## layered hexagonal AlN (space group P63/mmc)
DFT-PBEsol results
formation energy: -1.4 eV/atom
experiment: AlN (hexagonal, P63mc): formation enthalpy -318 kJ/mol (298.15 K)

## ZnSnTe2 (space group No. 160), 2D sheet, 1L
DFT (LDA) results
remark: doubtful: it includes the strain energy of another functional's geometry
formation energy: 0.0 eV/atom

## GeAs (space group I4mm)
DFT-PBE results
formation energy: 0.0 eV/atom

## Pt3SnS2Se6, 2D sheet
DFT (r2SCAN) results
formation energy: -0.4 eV/atom

## TiNiZn3SiO8 (space group No. 160)
DFT-PBE results
remark: doubtful: it includes the strain energy of another functional's geometry
formation energy: -1.9 eV/atom

## Ag2S (space group No. 63)
SevenNet-0 (machine-learned potential) results
formation energy: -0.1 eV/atom
experiment: Ag2S (β, acanthite, P21/c): formation enthalpy -7.6 kcal/mol

## MgCdTe2 (space group No. 156)
PET-MAD-S 1.6 (machine-learned potential) results
formation energy: -0.8 eV/atom

## Fe4CrTi3S8 (space group No. 164)
DFT (LDA) results
remark: doubtful: it includes the strain energy of another functional's geometry
formation energy: -0.9 eV/atom